First-principles data

Task: estimate the DFT-PBE result for MnPtCo₂Ni₄ (Pmm2) (remark: doubtful: it includes the strain energy of another functional's geometry).
Answer: E_f -0.01 eV per atom

Task: estimate the DFT (LDA) result for lead monoselenide (P6₃/mmc) (remark: doubtful: it includes the strain energy of another functional's geometry).
Answer: E_f -0.37 eV per atom
In experiments on PbSe (Fm-3m), the formation enthalpy is -102.9 kJ/mol (298 K).

Q: What does DFT-PBE give for TiTaCo2 (P4/mmm)?
A: The E_f is -0.28 eV per atom.

Task: estimate the DFT-PBE result for Ag₃Cu₃NAs (Pmmm).
Answer: E_f 0.57 eV per atom

Task: estimate the DFT-PBE result for Sr₂LaFeO₆ (R3̄).
Answer: E_f -2.39 eV per atom

Q: What does DFT-PBEsol give for Ca₃MnReS₇ (I4mm)?
A: The E_f is -1.02 eV per atom.

Task: estimate the SevenNet-l3i5 (machine-learned potential) result for RhCoAu₂ (C2/m).
Answer: E_f 0.24 eV per atom

Q: What does r2SCAN+rVV10 give for TaVMoO₈ (P1) (ordered P1 structure with 80% unlike-atom pairs)?
A: The E_f is -2.51 eV per atom.